Computed values

At the PBEsol level, the (10-10) surface of Ti5Ni7 [P-3m1] (4.1 Å film) shows a WF of 4.2 eV.